Simulation summary

Compound; Space group; Method; Mass of S taken up in step 1 relative to initial sample mass [%]
Fe₄Sr₂GeP₃; #38; r²SCAN; 2.8
BeCu₇; #225; r²SCAN; 7.1
Ga₂Co₅Fe; #139; r²SCAN; 6.5